Simulation summary

We ran optB88-vdW on BaI6Pb2 (No. 166) (remark: doubtful) and found that its hole effective mass m_h* harmonically averaged over directions is 1.240 m0.
When Bi2PS3Sc6 (No. 12) is calculated with HSE, the calculated energy gap is 0.00 eV.
We ran GGA-PBEsol on Mo2NbTi (No. 225) and found that its enthalpy of formation is -0.10 eV atom⁻¹.
When Al2O9Sr3Ti (No. 164) (+0.5% equibiaxial strain in (0001)) is calculated with GGA-PBEsol (remark: without LO-TO splitting), the highest optical phonon frequency at Γ is 744 cm-1.
We ran HSE on Hg3SSe2 (No. 15) and found that its calculated energy gap is 2.36 eV.
When Cu2GaBS4 (I-4) (+4.5% uniaxial strain along [100]) is calculated with rev-vdW-DF2, the volume per atom is 16.6 Å^3/atom.
When Ti4BN3 (R-3m) is calculated with r²SCAN, the calculated energy gap is 0.00 eV.
When CoCuPd8 (Cmmm) (at 6 GPa) is calculated with GGA-PBEsol, the volume per atom is 13.5 Å^3/atom.
We ran GGA-PBEsol on BaYCuSe3 (Cmcm) and found that its volume per atom is 24.8 Å^3/atom.
We ran LDA on CaMgAl4 (F-43m) and found that its volume per atom is 19.2 Å^3/atom.
We ran r2SCAN+D3(BJ)-ATM on 6H-cadmium iodide (No. 156) and found that its calculated energy gap is 2.72 eV. Experimentally, CdI2 (phase not stated) has a band gap of 3.48 eV.
When AgCl6Na2Rh (No. 146) is calculated with PET-OMat-S+D3(BJ) (machine-learned potential) (remark: doubtful: it relaxed to a cell whose proportions differ from the given one's by over 8%), the wavenumber of the lowest-lying optical phonon at the Brillouin zone centre (negative if imaginary) is 42.82 cm-1.